r2SCAN+rVV10 predicts that Ge-doped wurtzite Zn0.67Mg0.33O with Ge on 2.08% of cation sites and charge-compensating vacancies on 2.08% of cation sites (stress-free, Zn30Mg16GeO48 SQS supercell, one configuration) has a mean Born effective charge of oxygen at right angles to the c axis of -1.95 e and a mean transverse (Born) effective charge Z*T of O for displacement and polarization along c of -2.01 e.

r2SCAN+rVV10 gives wurtzite-type ZnO with sodium substituted on 8.33% and gallium on 8.33% of the cation sites (stress-free, Zn40Na4Ga4O48 SQS supercell, one configuration) a mean Born effective charge of oxygen at right angles to the c axis of -2.04 e and a mean transverse (Born) effective charge Z*T of O for displacement and polarization along c of -2.07 e.

r2SCAN+rVV10 predicts that oxygen-doped wurtzite Al0.83Sc0.17N (12.5% of the anion sites) with 4.17% compensating cation vacancies (stress-free, Al38Sc8N42O6 SQS supercell, one configuration) has a mean Born effective charge of oxygen at right angles to the c axis of -2.14 e and a mean transverse (Born) effective charge Z*T of O for displacement and polarization along c of -2.41 e.

r2SCAN+rVV10 gives wurtzite-type ZnO with lithium substituted on 8.33% and scandium on 8.33% of the cation sites (stress-free, Zn40Li4Sc4O48 SQS supercell, one configuration) a mean Born effective charge of oxygen at right angles to the c axis of -2.07 e and a mean transverse (Born) effective charge Z*T of O for displacement and polarization along c of -2.12 e.

r2SCAN+rVV10 gives wurtzite AlN with 4.17% Zn on the cation sublattice and 4.17% O on the anion sublattice (stress-free, Al46Zn2N46O2 SQS supercell, one configuration) a mean Born effective charge of oxygen at right angles to the c axis of -2.31 e and a mean transverse (Born) effective charge Z*T of O for displacement and polarization along c of -2.46 e.

r2SCAN+rVV10 gives wurtzite Zn0.67Mg0.33O with In on 8.33% of the cation sites and compensating vacancies on 4.17% of the cation sites (stress-free, one quasi-random Zn26Mg16In4O48 cell) a mean Born effective charge of oxygen at right angles to the c axis of -1.97 e and a mean transverse (Born) effective charge Z*T of O for displacement and polarization along c of -2.06 e.

r2SCAN+rVV10 gives wurtzite AlN with Zn on 2.08% of the cation sites and O on 2.08% of the anion sites (stress-free, one quasi-random Al47ZnN47O cell) a mean Born effective charge of oxygen at right angles to the c axis of -2.30 e and a mean transverse (Born) effective charge Z*T of O for displacement and polarization along c of -2.47 e.

r2SCAN+rVV10 gives oxygen-doped wurtzite Al0.67Sc0.33N (12.5% of the anion sites) with 4.17% compensating cation vacancies (stress-free, Al30Sc16N42O6 SQS supercell, one configuration) a mean Born effective charge of oxygen at right angles to the c axis of -2.12 e and a mean transverse (Born) effective charge Z*T of O for displacement and polarization along c of -2.71 e.

r2SCAN+rVV10 gives wurtzite Zn0.67Mg0.33O with 4.17% Sr on the cation sublattice (stress-free, Zn30Mg16Sr2O48 SQS supercell, one configuration) a mean Born effective charge of oxygen at right angles to the c axis of -1.98 e and a mean transverse (Born) effective charge Z*T of O for displacement and polarization along c of -2.04 e.

r2SCAN+rVV10 predicts that wurtzite-type ZnO with lithium substituted on 4.17% and gallium on 4.17% of the cation sites (stress-free, Zn44Li2Ga2O48 SQS supercell, one configuration) has a mean Born effective charge of oxygen at right angles to the c axis of -2.06 e and a mean transverse (Born) effective charge Z*T of O for displacement and polarization along c of -2.11 e.

r2SCAN+rVV10 gives (C, O)-codoped wurtzite Al0.75Sc0.25N (2.08% and 2.08% of anion sites, respectively) (stress-free, Al36Sc12CN46O SQS supercell, one configuration) a mean Born effective charge of oxygen at right angles to the c axis of -2.33 e, a mean transverse (Born) effective charge Z*T of O for displacement and polarization along c of -2.49 e, a mean Born effective charge of carbon at right angles to the c axis of -2.53 e and a mean transverse (Born) effective charge Z*T of C for displacement and polarization along c of -3.61 e.